Q: What does r²SCAN+SOC give for intermetallic YZn₂Ga₂ (space group P4/nmm)?
A: The calculated band gap is 0.00 eV.

Q: What does MS-B86bl give for Sn₂GeS₆ (space group C2/m)?
A: The calculated band gap is 0.87 eV.

Task: estimate the LDA result for YMn₂GeSi (space group I4mm).
Answer: calculated band gap 0.00 eV

Q: What does r²SCAN+SOC give for ScHf3Pt2 (space group Pmc21)?
A: The calculated band gap is 0.00 eV.

Task: estimate the HSE06 result for the (112̄0) facet of YAlCO (space group P6₃mc) (film thickness 3.4 Å).
Answer: calculated band gap 2.18 eV

Q: What does HSE06 give for the (101̄1) facet of intermetallic Ti₇Cr₆ (space group R3̄m) (film thickness 12.3 Å)?
A: The calculated band gap is 0.00 eV.

In experiments on bulk Ca3N2 (α, anti-bixbyite, Ia-3), the band gap is 1.55 eV.
Q: What does HSE06 give for the (10-11) surface of Ca3N2 (space group P-3m1) (14.8 Å film)?
A: The calculated band gap is 1.58 eV.

Task: estimate the r²SCAN result for the (101̄0) facet of intermetallic YbCuBi (space group P6₃mc) (film thickness 4.0 Å) (remark: doubtful: the gap is so narrow that the bands may be crossed or inverted).
Answer: calculated band gap 0.12 eV

Task: estimate the HISS result for ScPd6Ga2 (space group C2/m).
Answer: calculated band gap 0.00 eV

Q: What does HSE06 give for the (101̄0) facet of intermetallic RuRh₂Ga₃ (space group P3̄m1) (film thickness 11.0 Å)?
A: The calculated band gap is 0.00 eV.

Task: estimate the LDA result for the (11-20) surface of Mg3Pd (space group P63/mmc) (4.6 Å film).
Answer: calculated band gap 0.00 eV

Q: What does HSE06 give for the (0 1 0) facet of calcium yttrium zirconium nitride (Ca₃YZr₂N₆) (space group C2/m) (film thickness 10.0 Å)?
A: The calculated band gap is 0.00 eV.

Q: What does HSE06 give for the (110) surface of AgBSe2 (space group I-42d) (8.0 Å film)?
A: The calculated band gap is 2.60 eV.

Q: What does HISS give for the (101̄0) facet of hafnium molybdenum nitride (HfMo₂N₃) (space group P6₃22) (film thickness 8.7 Å)?
A: The calculated band gap is 0.00 eV.

Task: estimate the HSE06 result for intermetallic Y₂Ni₂AlGa₃ (space group Cm).
Answer: calculated band gap 0.00 eV

Q: What does mBEEF give for LaCoGe₂Si (space group Fmm2)?
A: The calculated band gap is 0.00 eV.

Q: What does HSE06 give for the (0 1 0) facet of intermetallic NbW₃Mo₂ (space group Imma) (film thickness 9.5 Å)?
A: The calculated band gap is 0.00 eV.

Task: estimate the HISS result for a (110) film of intermetallic WRu₃Al₂ (~8 Å slab cut parallel to the {110} planes of the cubic parent structure).
Answer: calculated band gap 0.00 eV

Q: What does r²SCAN give for the (1 0 0) facet of intermetallic Pd₈AgZn₂ (space group C2/m) (film thickness 19.6 Å)?
A: The calculated band gap is 0.00 eV.

Q: What does r²SCAN give for the (100) surface of CrRu2 (space group C2/m) (13.9 Å film)?
A: The calculated band gap is 0.00 eV.

Q: What does r²SCAN+SOC give for the (101̄1) facet of intermetallic Mo₂Al (space group P3̄m1) (film thickness 8.8 Å)?
A: The calculated band gap is 0.00 eV.

Q: What does GGA-PBEsol give for intermetallic Mg₂La₃Cd (space group Amm2)?
A: The calculated band gap is 0.00 eV.

Task: estimate the HSE06 result for Ba₂SrLu₂O₅Te (space group I4/mmm).
Answer: calculated band gap 3.25 eV

Q: What does HISS+SOC give for the (112̄0) facet of KBrF₆ (space group R3̄m) (film thickness 7.7 Å)?
A: The calculated band gap is 5.78 eV.

Q: What does HSEsol give for intermetallic Pt₂Ni (space group I4/mmm)?
A: The calculated band gap is 0.00 eV.

Task: estimate the HSE12 result for the (0 1 0) facet of intermetallic TiCo₆Al₅ (space group Cmmm) (film thickness 6.0 Å).
Answer: calculated band gap 0.00 eV

In experiments on bulk CaO (Fm-3m), the band gap is 7.0 eV.
Task: estimate the HSE06 result for the (112̄0) facet of calcium oxide (CaO) (space group P6₃/mmc) (film thickness 9.9 Å).
Answer: calculated band gap 3.65 eV

Q: What does HSE06 give for intermetallic FeCoNi₃ (space group I4mm)?
A: The calculated band gap is 0.00 eV.

Q: What does r²SCAN give for Hf3Zr4Sc5Co2Bi4 (space group Amm2)?
A: The calculated band gap is 0.00 eV.

Task: estimate the HSE06 result for the (1 0 0) facet of AgZnPO₄ (space group I4̄) (film thickness 5.1 Å).
Answer: calculated band gap 3.92 eV

Q: What does GGA-PBEsol give for the (1 0 0) facet of hafnium silicide (Hf₃Si₂) (space group P4/mbm) (film thickness 7.0 Å)?
A: The calculated band gap is 0.00 eV.

Task: estimate the HSE06+D3(BJ) result for NbWSe4 (space group Cm).
Answer: calculated band gap 0.00 eV